Computed values

| Crystal | System | Functional | Remark | O K-edge XANES onset shift (same atom, with defect minus without) [eV] | O K-edge absorption centroid shift relative to the same atom without the defect [eV] |
|---|---|---|---|---|---|
| amorphous In-Ga-Zn oxide (In:Ga:Zn = 2:1:2) | O atom (neighbours Ga at 1.87 Å (which has 4 O), In at 2.08 Å (5 O), In at 2.19 Å (6 O); 3.76 Å from the defect) at an O vacancy (charge 0; the missing O was bonded to 2 In, 1 Ga and 1 Zn; nearest metals Zn at 1.5 Å, Ga at 1.6 Å, In at 2.7 Å, In at 2.7 Å and Zn at 3.2 Å) | LAK with a full core hole on r2SCAN geometries | such values missed their lab check; a learned potential made the glass | -0.32 | 0.12 |